When ScNi2In2 (space group P-3m1) is calculated with r²SCAN, the highest Γ-point phonon frequency without LO–TO splitting is 237 cm^-1, the lowest optical phonon frequency is 118 cm^-1 and the frequency of Sc vibrating in phase with its periodic images is 201.8 cm^-1.
When orthorhombic indium oxyhydroxide (space group Pmn2_1, orthorhombic) is calculated with r²SCAN with independent particles and HSE06's gap, at 589 nm, the Δn at 589 nm (for hν < direct E_g) is 0.010 and the refractive index n at 589 nm (below the direct band gap) is 1.91.
When the (001) surface of Ti2NbBi (space group P42/mmc) is calculated with r²SCAN, the E_surf is 1.54 J/m2.
We ran PBEsol on tetragonal SrSc2O2 (space group I4/mmm, tetragonal) (wavelength: 1550, thickness: 10) and found that its color coordinate b* is 9, its chroma C* is 10, its fraction of incident solar radiation absorbed by a flat surface is 58 %, its visible light transmittance of a film 10 nm thick is 68 %, its width of the hyperbolic energy window is 0.00 eV and its difference in reflectivity between polarization directions at a wavelength of 1550 nm is 32 points.